Computed values

With r2SCAN meta-GGA, we obtain for a Sn atom occupying a Ga lattice site in a sheet of Ni3GaTe2 (nickel gallium telluride) (with 11.1% tin) an E_vac − EF of 4.34 eV.

With GGA-PBEsol, we obtain for the (010) surface of PdAg5 intermetallic (Cmmm) (thickness t = 12.0 Å) a surface energy of 1.13 J m-2.

With r2SCAN meta-GGA, we obtain for ZrFe4Si2 (P42/mnm) (remark: doubtful) a formation enthalpy of -0.39 eV atom⁻¹.

With r2SCAN meta-GGA, we obtain for neutral B at an interstitial site in V4AlSe8 (vanadium aluminum selenide) (F-43m) (26 atoms per supercell) (remark: doubtful: the cells may be in different spin or electronic states, so their differences needn't come from the stated change) a DOS within ~0.4 eV of EF of 0.264 states/eV per atom, a spin polarisation in the vicinity of the Fermi level of 35.14 % and a net spin magnetic moment per cell of 5 μ_B.

With r2SCAN+SOC, we obtain for the neutral Ta vacancy in TaRh2 intermetallic (P63/mmc) (Rh-rich case, periodic cell with 36 atoms) (remark: doubtful: it includes the strain energy of another functional's geometry) a formation energy of -1.13 eV.

Calculations on MgPb3S2Se2(11-20) (R3m) (thickness t = 10.3 Å) with GGA-PBEsol yield an average distance from each atom to its closest neighbor of 2.698 Å, a height difference between the highest and lowest nuclei in the film of 8.758 Å and a shortest interatomic contact of 2.481 Å.

Calculations on the (110) surface of VMoFe2 (P4/mmm) (5.8 Å film) with GGA-PBEsol (remark: doubtful) yield a surface energy of 3.11 J m-2.

With PET-OMat-S (machine-learned potential), we obtain for Ca3FeN3 (Cmcm) a bulk modulus of 83 GPa.

Calculations on a neutral H interstitial in Ba6S5Te (C2/m) (36-atom cell) with r2SCAN meta-GGA yield a maximum host-atom displacement of 0.086 Å.

With r2SCAN+rVV10, we obtain for Sb substituting for Sn (11-fold site) in LaRhSn5 (P4/mmm) (1 in 20) (remark: doubtful: the cells may differ in a second way, such as a distortion that only some of them made, so their differences needn't come from the stated change) a DOS within ~0.4 eV of EF of 0.405 states/eV per atom.

With MS-B86bl, we obtain for Se substituting for Te in Nb3Te (Pm-3n) (25% Se) a DOS within ~0.4 eV of EF of 0.545 states/eV per atom.

Calculations on the (110) surface of Co2NiAg intermetallic (P4mm) (thickness t = 5.5 Å) with r2SCAN meta-GGA (remark: doubtful: it includes the strain energy of another functional's geometry) yield a surface energy of 1.78 J m-2.

With GW (G0W0 from r2SCAN), we obtain for a Sb atom occupying a P lattice site (site 2 of 4) in Ga3Al4P4As3 (R3m) (substitution level 1/12) a calculated widest gap in the density of states around EF of 1.904 eV and a calculated E_LUMO − E_HOMO of 1.904 eV.

With GGA-PBEsol, we obtain for the (100) surface of CaAuGa (Imm2) (6.7 Å film) a calculated E_gap of 0.00 eV.

Calculations on the (110) surface of Zn2OS (I-42d) (8.7 Å film) with rMS-RPBEl yield an E_vac − E_VBM of 5.76 eV.

With r2SCAN meta-GGA, we obtain for Ti2OF5 (Imm2) a DOS within ~0.4 eV of EF of 0.380 states/eV per atom, a spin polarisation in the vicinity of the Fermi level of 89.27 % and a largest atomic spin magnetic moment of 0.394 μ_B.

With optPBE-vdW, we obtain for SiSb2Te4 (R-3m) a calculated minimum vertical band gap of 0.394 eV.

Calculations on CsCrP2S7 (C2) with DFT-LDA yield a calculated widest gap in the density of states around EF of 1.010 eV and a calculated E_LUMO − E_HOMO of 1.010 eV.

Calculations on the (100) surface of LaRhSn2 intermetallic (Cmcm) (thickness t = 4.5 Å) with GGA-PBEsol yield an E_vac − EF of 3.48 eV.

With MS-PBEl, we obtain for the (001) surface of PtBiSe (platinum bismuth selenide) (P213) (thickness t = 6.4 Å) an EA of 4.19 eV.

Calculations on the (001) surface of Ti3Cr2N5 (titanium chromium nitride) (Immm) (thickness t = 21.9 Å) with MS-PBEl (remark: doubtful: it includes the strain energy of another functional's geometry) yield a surface energy of 2.56 J m-2.

Calculations on the neutral Al vacancy (site 1 of 3) in Sr2Pt3PdAl4 intermetallic (P-4m2) (30 atoms per supercell) with r2SCAN meta-GGA yield an average outward relaxation of the first-neighbor shell around the defect of 0.085 Å and a maximum host-atom displacement of 0.109 Å.

With PBEsol+DMFT, we obtain for a Ti atom occupying a Sn lattice site in ilmenite-type calcium stannate (substitution level 1/8) a largest long-lived d-shell local moment in the paramagnetic state of 0.013 μ_B and a largest instantaneous d-electron local moment of 1.146 μ_B.

With r2SCAN meta-GGA, we obtain for Zn8CS7 (Cm) (near pair) a defect pairing energy (negative when pairing is favourable) of -0.170 eV.

Calculations on the (010) surface of CaBi2O4 (calcium bismuth oxide) (Fdd2) (thickness t = 8.9 Å) with HISS+SOC (remark: doubtful: it includes the strain energy of another functional's geometry) yield a surface energy of 0.26 J m-2.

Calculations on La2SbSe(11-20) (R-3m) (thickness t = 8.9 Å) with GGA-PBEsol yield a DOS within ~0.2 eV of EF of 0.523 states/eV per atom.

Calculations on Pt12HfIn7 intermetallic (P3m1) (large pair separation) with optB86b-vdW yield a DOS within ~0.4 eV of EF of 0.264 states/eV per atom.

With r2SCAN meta-GGA, we obtain for a film, in (001) orientation, of Ra2AuO3 (radium gold oxide) (roughly 13 angstroms thick, using the ordered phase's crystallographic axes) an E_vac − EF of 1.25 eV.

Calculations on the neutral Pd vacancy in Pt3Pd2Zn4 intermetallic (P-3m1) (36 atoms per supercell) with DFT-LDA yield a DOS within ~0.4 eV of EF of 0.315 states/eV per atom.

Calculations on hafnium triselenide (P21/m) with rVV10 yield a formation enthalpy of -0.95 eV atom⁻¹.

Calculations on MnP-type RhSb with GGA-PBEsol yield a formation enthalpy of -0.50 eV atom⁻¹.

Calculations on the (100) surface of YInSe3 (yttrium indium selenide) (P21/m) (thickness t = 13.9 Å) with HSE12 yield a calculated E_gap of 2.88 eV.